With r2SCAN meta-GGA, we obtain for In4PNAs2 in Pm (remark: doubtful: it includes the strain energy of another functional's geometry) an excess enthalpy over a mechanical mixture of R3m In2PAs and R3m In2NAs of 24.12 meV atom⁻¹.